DFT results

fluorite-type CoSi2 (111) surface, 15.3 Å thick film; r2SCAN (remark: doubtful: it includes the strain energy of another functional's geometry); surface energy per unit area: 1.64 J m⁻²
Si3CGe2 (100) surface (I-4m2, #119), 5.4 Å thick film; LDA; D(E) averaged from about 0.2 eV below to about 0.2 eV above E_F: 0.432 states/eV per atom
NiFeI2Br2, 2D sheet; LDA; D(E) averaged from about 0.4 eV below to about 0.4 eV above E_F: 0.952 states/eV per atom; near-E_F spin polarization: -48.97 %; max. atomic spin moment m_s: 3.361 μ_B
TaNbCN (R3m); r2SCAN; a: 3.145 Å; unit-cell edge length c: 15.49 Å